Computed values

formula	space group	case	functional	result
MnN	I4/mmm	Li substituting for Mn, 1 in 16	AM05	electronic DOS in a window of about ±0.4 eV centered on the Fermi energy 0.539 states/eV per atom; spin polarisation of the electronic states near the Fermi level 0.87 %; net μ_spin per cell 4.584 μ_B; largest on-site spin moment 2.870 μ_B
Sc₃Ti₃Zn₇	R3m	-	HSE	electronic DOS in a window of about ±0.4 eV centered on the Fermi energy 0.559 states/eV per atom; spin polarisation of the electronic states near the Fermi level -17.94 %; largest on-site spin moment 1.695 μ_B